Simulation summary

- Fe-B-W-Mn amorphous alloy (29 at.% B, 14 at.% W and 12 at.% Mn, balance Fe): DFT (r2SCAN) (remark: a learned potential made the glass) mass density ρm 9.41 g/cm3
- amorphous tantalum lanthanum oxide (Ta₀.₅₂La₀.₄₈O₂.₀₂): r2SCAN+rVV10 (remark: a learned potential made the glass) dens. 7.339 g/cm3, modulus of elasticity in tension 86.980 GPa, average number of nearest neighbors per cation 6.662, average bond length 2.269 Å, formation energy per atom -3.437 eV/atom
- a-ITZO (In:Zn:Sn = 42:33:25): r2SCAN+rVV10 (remark: a learned potential made the glass) mass density ρm 6.52 g/cm3
- amorphous tantalum titanium zirconium oxide (Ta₀.₇₃Ti₀.₁₉Zr₀.₀₈O₂.₃₆₅): r2SCAN+rVV10 (remark: a learned potential made the glass) dens. 6.874 g/cm3, modulus of elasticity in tension 93.460 GPa, average number of nearest neighbors per cation 5.722, average bond length 1.971 Å, formation energy per atom -3.111 eV/atom